First-principles data

The reaction B-N + H2 → B-H + H-N of one molecule with one B-N bond in SiBCN glass (H atomic fraction 8%, model stoichiometry Si28B24N54C8H10) (at one 1.4 Å bond picked as typical, with the attacked B bonded to 2 N and 1 C, and the leaving N to 1 H, 1 B and 1 Si at angles of 120° and 123° to the bond, with the molecule beside it, before it reacts) was studied in r²SCAN+rVV10 (remark: the glass is a bond-switching model), where its q_Bader(attacked B) equals 2.14 e, its Bader charge on the leaving N atom equals -1.92 e, its atoms-in-molecules (AIM) net charge of the molecule's attacking hydrogen equals -0.02 e and its q_Bader(transferred H) equals 0.00 e.